Simulation summary

formula & system & functional & remark & activation barrier (from the adsorbed state) [eV] & transition-state energy (relative to the separated reactants) [eV] \\
\hline
amorphous SiO2 with 4.1 OH per nm² & reaction O-H* + SiMe2(nBu)(NMe2) → O-SiMe2(nBu)* + HNMe2 (SiMe2(nBu)(NMe2) = butyl(dimethylamino)dimethylsilane), 1.45 nm² cell & ωB97M-V//r²SCAN+rVV10 & r2SCAN+rVV10 missed its lab check on barriers; one patch of a glass that a learned potential made; the slab has a lower form & 0.49 & -0.68 \\